First-principles data

1. KRb2Cu3As2 (space group R-3m): DFT (PBEsol) average electronic part of the relative permittivity 7.471, direction-averaged n(0) 2.733